DFT-r2SCAN predicts that the recoil ejection of CH3 from the surface of α-cristobalite SiO2(101) with 4.9 OCH3 per nm² (COM kick to CH₃ along the outward normal, 1 C-O bond to slab, group's C at depth 1.02 Å from topmost atom, A_cell = 1.63 nm², T = 0 K) has an interatomic distance in the C–O bond to the surface before momentum transfer of 1.43 Å, a mean C-H bond length within the group (before the kick) of 1.09 Å, a Q_Bader(group) before recoil of 0.60 e, a Bader effective charge of the struck carbon atom before momentum transfer of 0.38 e and an average net atomic charge (Bader) per O atom bonded to it before the recoil is applied of -1.39 e.